DFT results

compound & symmetry & method & result \\
\hline
SrMgPt2Zn2 & P-3m1 & r²SCAN & field gradient Vzz (Pt) 9.85 ×10²¹ V/m²; field gradient's asymmetry (Pt) 0.00 \\
monoclinic CaFeIrC$_2$ & Cm & r²SCAN & field gradient Vzz (Ir) 22.1 ×10²¹ V/m²; field gradient's asymmetry (Ir) 0.46; quadrupole coupling size (Ir) 436 MHz; highest NQR line (Ir) 226 MHz \\
monoclinic Rh$_5$Ir & C2/m & r²SCAN & field gradient Vzz (Ir) -1.07 ×10²¹ V/m²; field gradient's asymmetry (Ir) 0.46; quadrupole coupling size (Ir) 21.1 MHz; highest NQR line (Ir) 10.9 MHz \\
tetragonal V$_6$Au$_2$CN & P4/mmm & r²SCAN & field gradient Vzz (Au) 2.65 ×10²¹ V/m²; field gradient's asymmetry (Au) 0.83; quadrupole coupling size (Au) 35.0 MHz; highest NQR line (Au) 19.4 MHz \\
monoclinic Hg$_2$Mo$_2$O$_7$ & P2/c & r²SCAN & field gradient Vzz (Hg) -58.4 ×10²¹ V/m²; field gradient's asymmetry (Hg) 0.11; quadrupole coupling size (Hg) 546 MHz; highest NQR line (Hg) 274 MHz \\
Pb2BiAuTe2S3 & Pmmn & r²SCAN+rVV10 & field gradient Vzz (Au) 29.5 ×10²¹ V/m²; field gradient's asymmetry (Au) 0.37; quadrupole coupling size (Au) 390 MHz; highest NQR line (Au) 200 MHz \\
tetragonal HfCr$_2$Al$_5$ & I4/mmm & r²SCAN & field gradient Vzz (Hf) 0.15 ×10²¹ V/m²; field gradient's asymmetry (Hf) 0.00; quadrupole coupling size (Hf) 12.1 MHz; highest NQR line (Hf) 2.58 MHz \\
tetragonal Fe$_2$IrPt & I4/mmm & r²SCAN & field gradient Vzz (Pt) 9.33 ×10²¹ V/m²; field gradient's asymmetry (Pt) 0.00 \\
tetragonal Ti$_2$RhAu & P4/mmm & r²SCAN & field gradient Vzz (Au) -2.55 ×10²¹ V/m²; field gradient's asymmetry (Au) 0.00; quadrupole coupling size (Au) 33.7 MHz; highest NQR line (Au) 16.8 MHz \\
AuSBr & P21/c & r²SCAN+rVV10 & field gradient Vzz (Au) 9.62 ×10²¹ V/m²; field gradient's asymmetry (Au) 0.30; quadrupole coupling size (Au) 127 MHz; highest NQR line (Au) 64.6 MHz \\
MgPtAg & C2/m & r²SCAN & field gradient Vzz (Pt) -13.8 ×10²¹ V/m²; field gradient's asymmetry (Pt) 0.80 \\
AuGeSnTe3 & P21/m, monoclinic & r²SCAN+rVV10 & field gradient Vzz (Au) -24.6 ×10²¹ V/m²; field gradient's asymmetry (Au) 0.88; quadrupole coupling size (Au) 326 MHz; highest NQR line (Au) 183 MHz \\
rhombohedral La$_3$Pt$_2$ & R$\bar{3}$ & r²SCAN & field gradient Vzz (Pt) -19.2 ×10²¹ V/m²; field gradient's asymmetry (Pt) 0.38 \\
orthorhombic Cu$_{14}$AuGe & Amm2 & r²SCAN & field gradient Vzz (Au) -11.5 ×10²¹ V/m²; field gradient's asymmetry (Au) 0.84; quadrupole coupling size (Au) 152 MHz; highest NQR line (Au) 84.3 MHz \\
orthorhombic Sc$_7$Ir$_2$Te$_2$ & Imm2 & r²SCAN & field gradient Vzz (Ir) 33.1 ×10²¹ V/m²; field gradient's asymmetry (Ir) 0.55; quadrupole coupling size (Ir) 654 MHz; highest NQR line (Ir) 343 MHz \\
hexagonal LaYCo$_8$B$_2$ & P6/mmm & r²SCAN & field gradient Vzz (La) 7.53 ×10²¹ V/m²; field gradient's asymmetry (La) 0.03; quadrupole coupling size (La) 37.5 MHz; highest NQR line (La) 8.04 MHz; field gradient Vzz (Y) 8.66 ×10²¹ V/m²; field gradient's asymmetry (Y) 0.21 \\